A neutral missing antimony atom (VSb) (site 2 of 2) in InBiSb2Te6 (P1) (30-atom cell, chemical potentials of the pure elements) was studied in PET-OMat-S+D3(BJ) (machine-learned potential), where its formation energy equals 1.52 eV.
Within PBEsol, a substitutional molybdenum impurity (MoCu) in fcc copper (1 out of 27) (remark: doubtful) is found to have an energy of substitution of 2.14 eV.
a (110)-oriented antifluorite rubidium oxide surface (film thickness 19.0 Å) was studied in optB86b-vdW, where its electron affinity χ equals 1.76 eV.
Within HISS, a neutral missing platinum atom (VPt) (6-fold site) in Pt9Mg2Ca (R-3m) (supercell size: 36 atoms) is found to have an electronic density of states near the Fermi level (within about 0.4 eV) of 0.461 states/eV per atom.
Within PET-OMat-S (machine-learned potential), the (100) surface of LaPdGeP (P4/nmm) (10.4 Å film) is found to have a surface energy per unit area of 1.06 J/m².
Neutral hafnium on the titanium site (HfTi) in InTiHfN (P-3m1) (supercell size: 32 atoms) was studied in HSE06, where its electronic density of states near the Fermi level (within about 0.4 eV) equals 0.333 states/eV per atom.
Neutral oxygen at an interstitial site (O_i) in Sn2CdPb3Te6 (Pm) (supercell size: 24 atoms) was studied in r²SCAN, where its electronic density of states near the Fermi level (within about 0.4 eV) equals 0.337 states/eV per atom.
MnZrGe2 (P4/nmm) was studied in PBEsol, where its single-crystal elastic constant C13 equals 90.82 GPa, its single-crystal elastic constant C33 equals 189.9 GPa, its single-crystal elastic constant C44 equals 107.5 GPa, its maximum local spin moment equals 2.095 μ_B, its polycrystalline Poisson's ratio ν (Hill average) equals 0.239 and its longitudinal wave velocity of the polycrystalline aggregate equals 5.761 km/s.
Within PBEsol, a thin film exposing the (010) face of Hg4BeTe5 (≈9-Å-thick layer, indices in the ordered crystal's lattice basis) is found to have an electron affinity χ of 4.12 eV.
A bromine-for-sulfur substitution (BrS) (next to 2 Sn and 1 Zr) in Sn3ZrS4Se4 (C2/m) (1 out of 8) was studied in PBEsol, where its energy of substitution equals -0.73 eV.
a (100)-oriented Ni2Co5Fe surface (I4/mmm) (film thickness 3.5 Å) was studied in WC, where its electronic density of states near the Fermi level (within about 0.2 eV) equals 1.441 states/eV per atom and its maximum local spin moment equals 2.993 μ_B.
Within r²SCAN, the (001) surface of IrPTe (Pbca) (18.3 Å film) is found to have a surface energy per unit area of 0.74 J/m².
A neutral native indium interstitial (In_i) in BiInMg14 (P-6m2) (48-atom cell, chemical potentials of the pure elements) was studied in PET-MAD-S 1.6 (machine-learned potential), where its formation energy equals 1.47 eV.
Within LDA, the (010) surface of RbKC2 (Pnma) (14.3 Å film) (remark: doubtful: it includes the strain energy of another functional's geometry) is found to have a surface energy per unit area of 0.31 J/m².
Within PBEsol, neutral hydrogen at an interstitial site (H_i) in VTi2ZrN4 (F222) (32-atom cell, chemical potentials of the pure elements) is found to have a formation energy of 1.68 eV.
A tungsten-for-tantalum substitution (WTa) (site 1 of 3) in Ta5Hf2C7 (R-3m) (with 5% tungsten) was studied in PBEsol, where its electronic density of states near the Fermi level (within about 0.4 eV) equals 0.283 states/eV per atom.
Ni2Fe2Mn (P4/mmm) was studied in MEAM (force field) (remark: doubtful: it relaxed to a cell whose proportions differ from the given one's by over 8%; without LO-TO splitting), where its highest-frequency Γ mode without LO–TO splitting equals 266 1/cm.
Within r²SCAN, a neutral missing nitrogen atom (VN) (site 1 of 2) in In6N2P3Sb (Pm) (supercell size: 24 atoms) is found to have an electronic density of states near the Fermi level (within about 0.4 eV) of 0.157 states/eV per atom.
Within PBEsol, a neutral Ti-on-W antisite in K2TiWN4 (I-4) (40-atom cell, from the pure elements) is found to have a formation energy of 1.90 eV.
Within PET-MAD-S 1.6 (machine-learned potential), the (11-20) surface of Pt2AgB (R3m) (6.0 Å film) is found to have a surface energy per unit area of 1.34 J/m².
Within PBEsol, Lu3Sc3Se4S4 (P-1) is found to have a calculated band gap E_g of 0.00 eV.
Within HSE12s, the (100) surface of InP (indium phosphide) (P42/mnm) (film thickness 10.8 Å) (remark: doubtful: it includes the strain energy of another functional's geometry) is found to have a surface energy per unit area of 0.46 J/m². Experiment gives InP (F-43m) a surface energy of 0.86 J/m² ((110) face, fracture surface energy).
As substituting for Al in delafossite AgAlO2 (R-3m) (1 in 16) was studied in TM (remark: doubtful: it includes the strain energy of another functional's geometry), where its energy of substitution equals 6.50 eV.
Within HSE06, a phosphorus-for-selenium substitution (PSe) in HgCd3S3Se (Amm2) (1 out of 4) is found to have a calculated width of the largest electronic gap close to E_F of 0.967 eV.
Within rVV10, Al3OsU2 (P63/mmc) is found to have a formation energy of -0.32 eV/atom.
a (010)-oriented VAu2BaSe4 surface (I222) (film thickness 7.8 Å) was studied in r²SCAN, where its surface energy per unit area equals 0.12 J/m².
A neutral missing antimony atom (VSb) in Cs4Rb2SbBi (P-6m2) (32-atom cell, chemical potentials of the pure elements) was studied in PET-MAD-S 1.6 (machine-learned potential), where its formation energy equals 3.01 eV.
Ni2RhFe (P4/mmm) was studied in HSE06, where its electronic density of states near the Fermi level (within about 0.4 eV) equals 0.368 states/eV per atom, its electron spin polarization in an energy window around E_F equals -31.71 % and its maximum local spin moment equals 3.518 μ_B.
a (001)-oriented Nb3Ti3Zr surface (P21/m) (film thickness 14.6 Å) was studied in HSE06, where its electron work function equals 3.17 eV.
Within SevenNet-l3i5 (machine-learned potential), Cr2Ti2C3N (R-3m) is found to have a wavenumber of the lowest-lying optical phonon at the Brillouin zone centre (negative if imaginary) of 92.74 1/cm.
V3N2 (R-3c) was studied in PBEsol, where its atomic volume equals 9.6 Å^3/atom.
A tantalum-for-niobium substitution (TaNb) in Nb4Sr3O12 (Im-3) (1 out of 8) was studied in r2SCAN+SOC, where its electronic density of states near the Fermi level (within about 0.4 eV) equals 0.180 states/eV per atom.